[DFT-PBEsol] Y2Al3 (Cmcm), on the lattice of Y2Ga3: elastic Debye temperature = 361.9 K
[DFT-r2SCAN] rocksalt mercury sulfide (Fm-3m): density of states within about 0.2 eV of the Fermi level = 0.446 states/eV per atom, mean Fermi velocity = 5.134 10⁵ m/s, energy relative to the R3m structure = 149.8 meV/atom
[HSE06+D3] antimony pentachloride (SbCl5) (P2_1/c): calculated smallest direct gap = 3.165 eV, hole mass (harmonic mean over directions) = 2.852 m_e
[DFT-HSE06] Cr4AuGeC2 (P-6m2): density of states within about 0.2 eV of the Fermi level = 0.482 states/eV per atom, shear modulus (Hill average) = 89.23 GPa, Young's modulus (Hill average) = 236.2 GPa, elastic constant C11 = 384.3 GPa, elastic constant C12 = 149.6 GPa, elastic constant C13 = 150.5 GPa
[rVV10] C18H14O2Se2 (P-1) (remark: doubtful): mean electron effective mass = 1.09 m_e
[PET-OMAD-S (machine-learned potential)] Ag5Cu3 (Amm2): formation energy = 0.06 eV/atom
[DFT-r2SCAN] TaNbC2 (Pm): formation energy = -0.72 eV/atom
[DFT-r2SCAN] Ta7Cu6 (R-3m), under biaxial strain of +1.5% in the (0001) plane, other dimensions fixed: calculated band gap = 0.00 eV
[DFT (LDA)] Rb2NiBr5 (I4mm): net magnetic moment = 0.12 μB/atom
[DFT-HSE06] YCu2BiO2Se2 (Cmm2): calculated band gap = 2.03 eV
[DFT-PBEsol] Ca2Ti2S3O3 (Fmm2): volume = 15.6 Å³/atom
[GAM] ZrTa7 (P4/mmm): density of states within about 0.2 eV of the Fermi level = 1.466 states/eV per atom